Calculated properties

Formula, Space group, Case, Functional, Result
ZrTaGe2Si2, P2, 2 + 2 superlattice, PBEsol, calculated bandgap 0.00 eV
TaSb2, C2/m, -, WC, average volume per atom 22.6 Å3/atom
ordered Mg0.25Cd0.25Zn0.5O, "P3m1, No. 156", 1/1 SL, PBEsol, crystal density 5.343 g/cm3; nearest-neighbor distance averaged over all atoms 1.991 Å; cell length a 3.316 Å; c-axis length 10.82 Å; Cd–neighbour distance averaged over the 4 closest atoms 2.162 Å; Mg–neighbour distance averaged over the 4 closest atoms 1.988 Å
ordered PbSe0.5S0.5, "P4/nmm, No. 129", 4/4 SL, PBE, crystal density 7.621 g/cm3; nearest-neighbor distance averaged over all atoms 3.016 Å; cell length a 4.323 Å; c-axis length 24.50 Å; S–neighbour distance averaged over the 6 closest atoms 3.038 Å; Se–neighbour distance averaged over the 6 closest atoms 3.080 Å